Computed values

Task: estimate the HSE06 result for Ta substituting for Al (Ta_Al) in α-Al2O3 (charge 0, spin 1, about C3 symmetry, nucleus: O with 3 Al at 1.81 to 1.97 Å and 1 Ta at 2.05 Å, 2.05 Å from the atom with the most spin, mean of 3 alike).
Answer: ¹⁷O principal hyperfine coupling constant (smallest in magnitude) 1.59 MHz, intermediate-magnitude principal value of the ¹⁷O hyperfine tensor -2.61 MHz, ¹⁷O principal hyperfine coupling constant (largest in magnitude) 6.60 MHz and core-polarisation term of the isotropic ¹⁷O HFCC 2.17 MHz

Q: What does HSE06 give for the Y-Zr pair (Y_Hf–Zr_Hf) in o-HfO2 (Pca2_1, #29) (charge +1, spin 1, about C1 symmetry, nucleus: O with 2 Hf at 2.10 to 2.14 Å, 1 O at 2.31 Å and 1 Y at 2.37 Å, 4.39 Å from the atom with the most spin) (remark: the electron may be partly the host's own)?
A: The ¹⁷O principal hyperfine coupling constant (smallest in magnitude) is 18.6 MHz, the intermediate-magnitude principal value of the ¹⁷O hyperfine tensor is 19.4 MHz, the ¹⁷O principal hyperfine coupling constant (largest in magnitude) is -119 MHz and the core-polarisation term of the isotropic ¹⁷O HFCC is 39.4 MHz.

Task: estimate the HSE06 result for Ti on Zr's site next to interstitial O in monoclinic ZrO2 (P21/c) (charge -1, spin 1/2, about C1 symmetry, nucleus: O with 1 O at 2.04 Å and 3 Zr at 2.09 to 2.22 Å, 2.04 Å from the atom with the most spin) (remark: this charge is never the stable one).
Answer: ¹⁷O principal hyperfine coupling constant (smallest in magnitude) 12.3 MHz, intermediate-magnitude principal value of the ¹⁷O hyperfine tensor 13.0 MHz, ¹⁷O principal hyperfine coupling constant (largest in magnitude) -185 MHz and core-polarisation term of the isotropic ¹⁷O HFCC 57.4 MHz

Task: estimate the HSE06 result for Au substituting for Ti (Au_Ti) in tetragonal SrTiO3 (charge 0, spin 1/2, about C1 symmetry, nucleus: O with 1 Ti at 1.95 Å, 1 Au at 1.99 Å and 3 Sr at 2.63 to 2.81 Å, 1.99 Å from the atom with the most spin) (remark: this charge is never the stable one; some of the distortion may be the host's own).
Answer: ¹⁷O principal hyperfine coupling constant (smallest in magnitude) -9.36 MHz, intermediate-magnitude principal value of the ¹⁷O hyperfine tensor -9.39 MHz, ¹⁷O principal hyperfine coupling constant (largest in magnitude) -23.2 MHz and core-polarisation term of the isotropic ¹⁷O HFCC 3.29 MHz

Q: What does HSE06 give for the Y-vacancy pair (Y_Zr–Va_O) in ordered Hf0.5Zr0.5O2 (Pc, #7) (polar orthorhombic phase, Hf and Zr in alternate (001) planes, charge +2, spin 1/2, on the O site with 1 Hf and 2 Zr at a mean 2.11 Å, about C1 symmetry, nucleus: O with 2 Hf at 2.11 to 2.14 Å, 1 O at 2.30 Å and 1 Y at 2.35 Å, with the most spin)?
A: The ¹⁷O principal hyperfine coupling constant (smallest in magnitude) is 31.6 MHz, the intermediate-magnitude principal value of the ¹⁷O hyperfine tensor is 33.0 MHz, the ¹⁷O principal hyperfine coupling constant (largest in magnitude) is -237 MHz and the core-polarisation term of the isotropic ¹⁷O HFCC is 76.9 MHz.